Simulation summary

melt-quenched amorphous InGaZnO<sub>4</sub> (quench rate 3 K/ps), 10 O atoms (those within 4 Å of the defect) at an O vacancy (charge 0; the missing O was bonded to 1 In, 1 Ga and 2 Zn; nearest metals Ga at 1.5 Å, Zn at 1.5 Å, In at 2.2 Å, Zn at 2.5 Å and Zn at 3.6 Å) / r²SCAN (remark: not checked against measurements; a learned potential made the glass) / mean initial-state O 1s binding-energy shift (relative to the same atoms without the defect): 0.04 eV
elementary step Ta(CH<sub>3</sub>O)* + H* → Ta* + CH<sub>3</sub>OH* on Al<sub>3</sub>Ta(110) with Al termination / rev-vdW-DF2 (remark: this method missed its lab check; only an estimate, as no saddle converged) / activation barrier from the separately adsorbed reactants: 1.83 eV
amorphous SiBCN with 8% H (modelled as Si28B24N54C8H10), reaction B-N + H2O → B-OH + H-N of one molecule with one B-N bond, at one 1.46 Å bond picked for a low transition state, with the attacked B bonded to 2 N and 1 C, and the leaving N to 1 B and 2 Si at angles of 109° and 114° to the bond / PBE0-D3(BJ) on r2SCAN+rVV10 geometries (remark: not checked against measurements; the glass is a bond-switching model; this glass's gap and easiest reactions may be those of defects) / energy of the molecule beside the bond before it reacts (relative to the free gas and the empty glass): -0.70 eV
the gas-phase ion-pair formation e⁻ + HfCl2Br2 → HfCl2Br⁺ + Br⁻ + e⁻ / B2GP-PLYP-D3(BJ)//ωB97X-D3(BJ) (remark: not checked against measurements) / thermochemical threshold energy at 0 K: 9.05 eV
amorphous HfO<sub>2</sub> surface with an OH density of 6.7 nm⁻², reaction O-H* + HfCl4 → O-HfCl3* + HCl at a full inhibitor layer of bis(dimethylamino)dimethylsilane (bound by SiMe2(NMe2)2 + H* → SiC4H12N* + C2H7N; 1.7 per nm²), less one molecule per cell,, 1.19 nm² cell, gas at 10 Pa / transition-state theory on HSE06-D3(BJ)//r2SCAN+rVV10 (remark: not checked against measurements; from a constrained structure, not a true saddle; one patch of a glass that a learned potential made; the true top may be higher; with estimated vibrations) / log10 of the net rate per site in s⁻¹, ignoring competing reactions (150 °C): 2.3 / log10 of the net rate per site in s⁻¹, ignoring competing reactions (250 °C): 3.9 / log10 of the net rate per site in s⁻¹, ignoring competing reactions (350 °C): 4.1
O-deficient site (V_O) with added N close to the a-HfO<sub>2</sub>/a-InGa<sub>3</sub>Zn<sub>2</sub>O<sub>8</sub> interface, 6.3 Å into the amorphous InGa3Zn2O8 from interface 1 / TASK (remark: one site in one model; shallow levels aren't counted) / stable charge with the Fermi level at the VBM of amorphous InGa3Zn2O8: 1 e / stable charge with the Fermi level at the CBM of amorphous InGa3Zn2O8: -1 e
amorphous SiO<sub>2</sub> surface with an OH density of 4.1 nm⁻², bis(ethylcyclopentadienyl)ruthenium adsorbed on a full inhibitor layer of dichlorodimethylsilane (bound by SiMe2Cl2 + H* → SiC2H6Cl* + HCl; 2.8 per nm²), less one molecule per cell,, 1.45 nm² cell / r2SCAN+rVV10 (remark: one patch of a glass that a learned potential made; the slab has a lower form) / shortest distance from the molecule's H to an inhibitor's Cl: 2.83 Å / height of the precursor's Ru above the undisturbed layer's top heavy atom: 1.8 Å / net Bader charge of the adsorbed molecule: 0.00 e
the reaction CH2* → CH* + H* on Rh(111) / harmonic transition-state theory on optB88-vdW//rev-vdW-DF2 (remark: the same calculation in rev-vdW-DF2 missed its lab check on barriers) / log10 of the forward rate constant in s⁻¹ (200 °C): 12.6 / log10 of the forward rate constant in s⁻¹ (300 °C): 12.7 / log10 of the forward rate constant in s⁻¹ (400 °C): 12.7 / log10 of the backward rate constant in s⁻¹ (300 °C, per site at unit coverages): 7.6
Hf filling a single Ni vacancy 0.7 Å beneath the δ-Ni<sub>2</sub>Si(100) surface with Ni termination, axes b < a < c / rev-vdW-DF2 (remark: this method missed its lab check on pure metals; the clean slab may be magnetic) / substitution energy (Hf taken from solid Hf, Ni returned to ferromagnetic solid Ni): 0.59 eV
C14 Al<sub>2</sub>Hf in P6<sub>3</sub>/mmc, no. 194 / r2SCAN+rVV10//rev-vdW-DF2 (remark: not checked against measurements) / harmonic free energy of formation at 200 °C: -0.487 eV/atom / harmonic free energy of formation at 300 °C: -0.481 eV/atom / harmonic free energy of formation at 400 °C: -0.475 eV/atom
amorphous InGaZnO_x (In/Ga/Zn molar ratio 3/1/2), O atom (bonded to 1 In and 3 Zn; 3.33 Å from the defect) at interstitial H (charge +1; as a hydroxyl; nearest metals Zn at 2.2 Å, Ga at 2.5 Å, Ga at 2.8 Å, Zn at 2.8 Å and In at 3.0 Å) / LAK on r2SCAN geometries (remark: such values missed their lab check; a learned potential made the glass) / quadrupole coupling C_Q of ¹⁷O: -1.98 MHz
clean (010)-oriented NiSi surface (Pnma convention, b shorter than a and c), C atom (bonded to 3 H and Pt; C-Pt 2.11 Å) of intact adsorbed Pt(MeCp)Me3, coverage 0.89 per nm² / r2SCAN+rVV10 (remark: the thin slab distorts; the surface is metastable, as it has a lower form; partly dissociated, with a bond stretched by over 18%; at best metastable, as a reacted form is lower) / bond length C-H: 1.09 Å / height above the adsorbate-free surface's top heavy atom: 4.7 Å
the aqueous cleavage of the Zr-O bond of Zr(OH)2F-OZr(OH)3 (a cluster model of ZrO2) by OH⁻, 3 further explicit waters, etchant at 1 mol/L, hydrolysis / r2SCAN-D4/SMD//B3LYP-D4 (remark: this method missed its lab check; the change with temperature is unreliable; the metal has fewer neighbors than in many solids, so may react far more easily than its film; the metal may hold too few waters; ωB97M-V's barriers on metals are below measured ones; forms with a further bridge, which can be much lower, were left out) / log10 of the Eyring rate per bond in s⁻¹ (80 °C, 1 mol/L of etchant): 5.7
Ru on W's site in amorphous W36Si14N50, mean over sites / r²SCAN (remark: not checked against measurements; a learned potential made the glass; the glass settled further at some sites) / substitution energy (against bulk Ru and bulk W): -0.01 eV
Pt in Fm-3m, interstitial O, most stable site, O next to 4 Pt, O taken from H2O with release of H2 / r²SCAN (remark: this method missed its lab check on heats of solution; run without spin, though r2SCAN would give the crystal moments) / solution energy (without zero-point energy): 3.94 eV / solution energy (with zero-point energy): 3.74 eV
reaction AlH3(N(CH3)3)* → AlH2(N(CH3)3)* + H* on Mo(110) precovered with 5.3 Br per nm², 1.12 nm² cell / harmonic transition-state theory on optB88-vdW//rev-vdW-DF2 (remark: the same calculation in rev-vdW-DF2 missed its lab check on clean surfaces' barriers; the layer rearranges into a higher form than its reference, and a lower one may exist; it may split as it lands; may be too fast, as any rise to the separated fragments isn't counted) / log10 of the forward rate constant in s⁻¹ (200 °C): 10.9 / log10 of the forward rate constant in s⁻¹ (300 °C): 11.3 / log10 of the forward rate constant in s⁻¹ (400 °C): 11.6